With r2SCAN+rVV10, we obtain for BeP2O6 (space group C2/m) a magnetization M of 0.0 Bohr magnetons per atom.